First-principles data

## Fe2Co2Ge(11-20) slab (R-3m)
r2SCAN results
surface energy: 2.12 J/m²

## bismuth oxytelluride (Bi2O2Te) (I4/mmm), (001)-oriented surface
r2SCAN results
remark: may be polar
surface energy: 0.99 J/m²

## Ag2InGaTe4(211) slab (I-4)
r2SCAN results
surface energy: 0.38 J/m²

## Tl3ScSe3(001) slab (P2_1/m)
r²SCAN+rVV10 results
surface energy: 0.20 J/m²

## Mg2(BO3)F(110) slab (Pnma)
PBEsol results
surface energy: 0.92 J/m²

## γ-iron(III) oxide-hydroxide(010) slab (Cmc2_1)
r²SCAN+U results
surface energy: 0.34 J/m²
measured: FeO(OH) (lepidocrocite (γ), Cmcm): mean surface energy = 0.62 J/m² (surface enthalpy, unhydrated surface)

## Na3CuO2(110) slab (P4_2/mnm)
r2SCAN results
surface energy: 0.42 J/m²

## CsNaZnTe2(22-1) slab (C2/c)
r²SCAN+rVV10 results
surface energy: 0.23 J/m²

## Cu2SiTe3(110) slab (Cc)
r2SCAN results
remark: may be polar
surface energy: 0.43 J/m²

## ZrNb3 (Immm), (015) surface
r2SCAN results
surface energy: 2.03 J/m²

## SrAg2GeSe4(001) slab (I222)
r²SCAN+rVV10 results
surface energy: 0.48 J/m²

## ZnAlPS(010) slab (Pmm2)
r²SCAN+rVV10 results
surface energy: 1.06 J/m²

## Mo3MnB4(100) slab (Pm)
r2SCAN results
surface energy: 2.89 J/m²

## SrRhBi(101) slab (Pnma)
r2SCAN results
surface energy: 0.62 J/m²

## Sr3Ta4O12(211) slab (Im-3)
r2SCAN results
surface energy: 1.49 J/m²

## cadmium chloride hydroxide (Cd(OH)Cl) (P6_3mc), (20-21)-oriented surface
r²SCAN+rVV10 results
surface energy: 0.56 J/m²

## TaVB3(151) slab (Cmcm)
r2SCAN results
surface energy: 2.81 J/m²

## TaW3(112) slab (Immm)
r²SCAN+rVV10 results
surface energy: 3.74 J/m²

## ST12 germanium(203) slab
r2SCAN results
surface energy: 0.85 J/m²
measured: Ge (Fd-3m): surface energy = 1.06 J/m² ({111} implied)

## kotulskite (PdTe) (P63/mmc), (10-10) surface
r²SCAN+rVV10 results
surface energy: 0.69 J/m²

## alpha-nickel(II) molybdate(110) slab
r²SCAN+U results
surface energy: 0.54 J/m²

## Cs3Ta(O2)4 (I-42m), (310) surface
r2SCAN results
remark: perhaps lowered by a distortion
surface energy: 0.51 J/m²

## anti-Th3P4-type Nd4Sb3(211) slab
r²SCAN+rVV10 results
surface energy: 1.12 J/m²

## Cd5TeS4(100) slab (I-4m2)
r2SCAN results
surface energy: 0.39 J/m²